Simulation summary

[HSE06 hybrid DFT] Sr2BN2F [No. 62], point defect Vac(B): (+1/+2) CTL above the VBM = 1.07 eV, (+1/+2) CTL below the CBM = 2.67 eV, (0/+1) CTL above the VBM = 2.58 eV, (0/+1) CTL below the CBM = 1.16 eV, (-1/0) CTL above the VBM = 2.87 eV, (-1/0) CTL below the CBM = 0.87 eV
[r2SCAN meta-GGA] (103) ThCr2Si2-type LaCo2P2 surface [No. 139], top layer Co, then P: surface energy per unit area = 1.13 J/m²